{"formula": "SiO2(101) (α-cristobalite, OCH3 coverage 4.9 nm⁻²)", "case": "reaction C-H* + RuO4 → C-(RuO4·H)*, A = 1.63 nm², P = 10 Pa", "xc": "transition-state theory on HSE06-D3(BJ)//r2SCAN+rVV10", "remark": "r2SCAN+rVV10 missed its lab check on sticking probabilities; its electronic state is in doubt", "log10 of the net turnover frequency in s⁻¹ at 150 °C, neglecting competing reactions": -5.0, "log10 of the net turnover frequency in s⁻¹ at 250 °C, neglecting competing reactions": -4.2, "log10 of the net turnover frequency in s⁻¹ at 350 °C, neglecting competing reactions": -3.5, "log10 of the net turnover frequency in s⁻¹ at 450 °C, neglecting competing reactions": -3.1}
{"formula": "clean Ru(0001)", "case": "reaction [C4H11O3Si]H* + HfCp(NMe2)3 → [C4H11O3Si]Hf(C5H5)(NMe2)2* + HNMe2 (HfCp(NMe2)3 = (cyclopentadienyl)tris(dimethylamido)hafnium) at a full inhibitor layer of butyltrihydroxysilane (bound by Si(nBu)(OH)3 → SiC4H11O3* + ½ H2; 5.1 per nm²), A = 1.57 nm², P = 10 Pa", "xc": "transition-state theory on optB88-vdW//r2SCAN+rVV10", "remark": "not checked against measurements; from a constrained structure, not a true saddle; the final products' energy is unknown; with estimated vibrations", "log10 of the net turnover frequency in s⁻¹ at 150 °C, neglecting competing reactions": -44.6, "log10 of the net turnover frequency in s⁻¹ at 250 °C, neglecting competing reactions": -37.4, "log10 of the net turnover frequency in s⁻¹ at 350 °C, neglecting competing reactions": -32.5}
{"formula": "non-crystalline HfO2 with 6.7 surface OH groups per square nanometer", "case": "reaction MoOCl4 → MoOCl4* (in which the surface's O-H bond parts), A = 1.19 nm², P = 10 Pa", "xc": "transition-state theory on rev-vdW-DF2//r2SCAN+rVV10", "remark": "this method missed its lab check on sticking probabilities; a structure isn't fully relaxed; includes a rearrangement of the surface; its electronic state is in doubt; one patch of a glass that a learned potential made; other bonds change too; with estimated vibrations", "log10 of the net turnover frequency in s⁻¹ at 150 °C, neglecting competing reactions": -7.0, "log10 of the net turnover frequency in s⁻¹ at 250 °C, neglecting competing reactions": -3.3, "log10 of the net turnover frequency in s⁻¹ at 350 °C, neglecting competing reactions": -1.2, "log10 of the net turnover frequency in s⁻¹ at 450 °C, neglecting competing reactions": -1.3}
{"formula": "clean Mo(110)", "case": "reaction C6H5* + H2 → C6H6 + H* at a full inhibitor layer of C6H6 (bound by C6H6 → C6H5* + ½ H2; 2.6 per nm²), A = 1.54 nm², P = 10 Pa", "xc": "transition-state theory on rev-vdW-DF2//r2SCAN+rVV10", "remark": "r2SCAN+rVV10 missed its lab check on layers' densities and losses; a lower path may exist; the loss may only thin the layer", "log10 of the net turnover frequency in s⁻¹ at 150 °C, neglecting competing reactions": -7.8, "log10 of the net turnover frequency in s⁻¹ at 250 °C, neglecting competing reactions": -4.7, "log10 of the net turnover frequency in s⁻¹ at 350 °C, neglecting competing reactions": -2.9, "log10 of the net turnover frequency in s⁻¹ at 450 °C, neglecting competing reactions": -1.7}
{"formula": "clean W(110)", "case": "reaction Hf(NMe2)4 → Hf(NMe2)3* + NMe2* (Hf(NMe2)4 = tetrakis(dimethylamido)hafnium) at a full inhibitor layer of octylphosphonic acid (bound by OctPO3H2 → PC8H18O3* + ½ H2; 5.4 per nm²), less one molecule per cell,, A = 1.48 nm², P = 10 Pa", "xc": "transition-state theory on rev-vdW-DF2//r2SCAN+rVV10", "remark": "not checked against measurements; a surface atom is drawn up, over an unknown barrier; from a constrained structure, not a true saddle; the final products' energy is unknown; the inhibitors move aside, over an unknown barrier; the reference layer relaxed to a lower form; with estimated vibrations", "log10 of the net turnover frequency in s⁻¹ at 150 °C, neglecting competing reactions": -125.1, "log10 of the net turnover frequency in s⁻¹ at 250 °C, neglecting competing reactions": -102.6, "log10 of the net turnover frequency in s⁻¹ at 350 °C, neglecting competing reactions": -87.2}
{"formula": "clean Pt(111)", "case": "reaction Hf(MeCp)2Me(OMe) → Hf(MeCp)2(OMe)* + Me* (Hf(MeCp)2Me(OMe) = methoxo(methyl)bis(methylcyclopentadienyl)hafnium), A = 1.07 nm², P = 10 Pa", "xc": "transition-state theory on rev-vdW-DF2//r2SCAN+rVV10", "remark": "this method missed its lab check on sticking probabilities; a higher saddle may lie on the way; an approximate top, which may be no true saddle; its electronic state is in doubt; the saddle may be that of another motion; with estimated vibrations", "log10 of the net turnover frequency in s⁻¹ at 150 °C, neglecting competing reactions": 4.1, "log10 of the net turnover frequency in s⁻¹ at 250 °C, neglecting competing reactions": 4.1, "log10 of the net turnover frequency in s⁻¹ at 350 °C, neglecting competing reactions": 4.0, "log10 of the net turnover frequency in s⁻¹ at 450 °C, neglecting competing reactions": 4.0}
{"formula": "clean (100)-oriented TiN surface", "case": "reaction Mo(cht)(CO)3 → C10H7MoO3* + H* (by C-H scission, on the surface's metal atoms; Mo(cht)(CO)3 = tricarbonyl(cycloheptatriene)molybdenum) at a full inhibitor layer of trimethoxy(propyl)silane (bound by Si(nPr)(OMe)3 → SiC5H13O2* + CH3O*; 1.7 per nm²), less one molecule per cell,, A = 1.78 nm², P = 10 Pa", "xc": "transition-state theory on rev-vdW-DF2//r2SCAN+rVV10", "remark": "not checked against measurements; assumes that the H is carried off; from a constrained structure, not a true saddle; its electronic state is in doubt; with estimated vibrations", "log10 of the net turnover frequency in s⁻¹ at 150 °C, neglecting competing reactions": -6.6, "log10 of the net turnover frequency in s⁻¹ at 250 °C, neglecting competing reactions": -5.2, "log10 of the net turnover frequency in s⁻¹ at 350 °C, neglecting competing reactions": -4.9}
{"formula": "clean Cu(111)", "case": "reaction [C4H9S]* + Ru(tmm)(CO)3 → [C4H9S]Ru(tmm)(CO)2* + CO (Ru(tmm)(CO)3 = tricarbonyl(trimethylenemethane)ruthenium) at a full inhibitor layer of diethyl sulfide (bound by Et2S → C4H9S* + ½ H2; 2.7 per nm²), A = 1.48 nm², P = 10 Pa", "xc": "transition-state theory on rev-vdW-DF2//r2SCAN+rVV10", "remark": "not checked against measurements; an unconfirmed saddle; the separated products may be too high; with estimated vibrations", "log10 of the net turnover frequency in s⁻¹ at 150 °C, neglecting competing reactions": -17.4, "log10 of the net turnover frequency in s⁻¹ at 250 °C, neglecting competing reactions": -14.3, "log10 of the net turnover frequency in s⁻¹ at 350 °C, neglecting competing reactions": -12.1}